Calculated properties

Within DFT-r2SCAN, La2Pt3Ge [Pmm2, No. 25] is found to have an electron occupation of the 5d subshell per lanthanum atom of 2.0, an E_F-referenced center of mass of the occupied La 5d partial DOS of -2.98 eV, an electron occupation of the 4f subshell per lanthanum atom of 0.2, an E_F-referenced center of mass of the occupied La 4f partial DOS of -2.26 eV, an electron occupation of the 5d subshell per platinum atom of 9.0 and an E_F-referenced center of mass of the occupied Pt 5d partial DOS of -3.31 eV. Within r2SCAN+rVV10, Ag2InSe3 [Cc] is found to have a N(E_F) of 0.52 per eV per atom. Within DFT-r2SCAN, YTi2Ni9 [P4/mmm, No. 123] is found to have a closest Ti–Ni contact distance of 2.48 Å, a nearest-neighbour Ni–Ni distance of 2.50 Å and a closest Y–Ni contact distance of 2.59 Å. Mg2Cu [Fddd, No. 70] was studied in DFT-r2SCAN, where its shear modulus μ equals 32.7 GPa, its E equals 83.3 GPa, its Poisson's ratio equals 0.28, its density equals 3.50 g cm⁻³, its bulk modulus equals 61.7 GPa and its universal anisotropy equals 0.61. CsCr3Se3 [P6_3/m, No. 176] was studied in DFT-r2SCAN, where its electron band mass equals 1.10 mₑ. monoclinic neodymium niobate was studied in DFT-r2SCAN, where its bulk/shear modulus ratio equals 2.55, its v_l equals 5.53 km s⁻¹, its shear sound velocity equals 2.80 km s⁻¹, its v_m equals 3.14 km s⁻¹, its T_Debye equals 394 K and its lower limit of lattice thermal conductivity equals 1.1 W m⁻¹ K⁻¹. ScAlPo3 [Ama2] was studied in r2SCAN+rVV10, where its closest Al–Po contact distance equals 2.68 Å and its closest Sc–Po contact distance equals 2.98 Å. Within r2SCAN+rVV10, NOClF4 [I4cm, No. 108] is found to have a calculated E_g^dir of 2.38 eV. Within DFT-r2SCAN, BaIrPdGa2 [P4/nmm, No. 129] is found to have a PDOS(E_F) of barium 5d orbitals per eV per atom of Ba of 0.43, a PDOS(E_F) of iridium 5d orbitals per eV per atom of Ir of 0.56, a PDOS(E_F) of palladium 4d orbitals per eV per atom of Pd of 0.24, a PDOS(E_F) of gallium 4s orbitals per eV per atom of Ga of 0.077 and a PDOS(E_F) of gallium 4p orbitals per eV per atom of Ga of 0.52. LiBaTmCl6 [P-31c, No. 163] was studied in r2SCAN+rVV10, where its electron effective mass m_n* (density of states) equals 7.4 mₑ, its conduction-band effective DOS at 300 K equals 5e+20 cm⁻³, its energy distance from the lowest conduction band to the next equals 0.00 eV, its effective mass (holes) equals 8.2 mₑ, its density of states effective mass of holes equals 17 mₑ and its N_v at 300 K equals 1.8e+21 cm⁻³. Within r2SCAN+rVV10, CrPSe4 [P-1, No. 2] is found to have an energy separation to the next valence band of the same spin of 0.00 eV. HfTiMnRh [P4mm, No. 99] was studied in DFT-r2SCAN, where its ε_2^inter(3 eV) equals 24 and its ε_2^inter(5 eV) equals 13. La2Ni3Ga2 [Cmcm, No. 63] was studied in DFT-r2SCAN, where its average atomic basin volume of lanthanum from Bader analysis equals 21.5 Å³, its average atomic basin volume of nickel from Bader analysis equals 17.6 Å³ and its average atomic basin volume of gallium from Bader analysis equals 17.1 Å³. Within r2SCAN+rVV10, RbKH2Br4 [I422] is found to have a volume of 28.0 A^3/atom. MgTi2O4 [P1, No. 1] was studied in r2SCAN+U, where its shear modulus μ equals 58.6 GPa, its E equals 158 GPa, its Poisson's ratio equals 0.34, its density equals 3.92 g cm⁻³, its bulk modulus equals 167 GPa and its universal anisotropy equals 1.3. As measured, MgTi2O4 (spinel, Fd-3m) has a density of 4.05 g/cm³ (pycnometry). Y2Rh2Cu15 [R-3m, No. 166] was studied in DFT-r2SCAN, where its nearest-neighbour Cu–Cu distance equals 2.41 Å, its closest Rh–Cu contact distance equals 2.57 Å and its closest Y–Rh contact distance equals 2.81 Å.